1. In3AlGa2Zn3O12 (Cm): PBE+D3 (remark: doubtful: it includes the strain energy of another functional's geometry) energy of mixing ΔE_mix (reference states: InGaZnO4 and InAlZnO4, both in space group R3m) -1.993 meV/atom